DFT results

crystal; symmetry; method; result
GaPtLi4O6; C2, no. 5; r²SCAN; magnetic moment per atom 0.08 μB per atom
Rh3CoHf4; I4/mmm, no. 139; r²SCAN; "Bader volume averaged over Hf sites 13.5 Å³; Bader volume averaged over Co sites 16.6 Å³; Bader volume averaged over Rh sites 21.7 Å³"
PbSr3Se4; Pmmm, no. 47; r2SCAN+rVV10 shifted to the HSE06 gap; "refractive index at 589 nm for light polarized along a 2.68; real part of the refractive index for E ∥ b at 589 nm 3.13; n (E ∥ c, λ = 589 nm) 2.65"
La6Sb3AsSe2; C2/m, no. 12; r2SCAN+rVV10; elastic tensor component C46 -10.6 GPa